Simulation summary

PBEsol predicts that Au8Ag3 [C2/m] has a mean atomic volume of 16.9 Å^3/atom.
PBEsol gives NbRh4Al5 [P4/mmm] a mean atomic volume of 13.8 Å^3/atom.
HSE06 predicts that Mg3SnSSe3 [Cm] has a mean atomic volume of 21.5 Å^3/atom.
PET-OMAD-S (machine-learned potential) gives TaTi2Si3 [P2/m] a mean atomic volume of 14.7 Å^3/atom.
EAM (force field) predicts that ZrPd4Al3 [R-3m] (remark: doubtful: it relaxed to a cell whose proportions differ from the given one's by over 8%) has a mean atomic volume of 17.1 Å^3/atom.
r2SCAN+D3(BJ) gives In5GaP6 [C2] a mean atomic volume of 24.4 Å^3/atom.
MACE-MPA-0 (machine-learned potential) gives Pd4CuNiIn6 [I4/mmm] a mean atomic volume of 17.4 Å^3/atom.
r2SCAN predicts that Y3ZnGa3Ge2 [P-62m] has a mean atomic volume of 20.0 Å^3/atom.